Calculated properties

When WMnAl (I4mm) (in the CrMnAl lattice) is calculated with DFT (LDA), the calculated E_gap is 0.00 eV.
We ran DFT-PBEsol on InTaO₄ (I4₁md) and found that its calculated E_gap is 2.71 eV.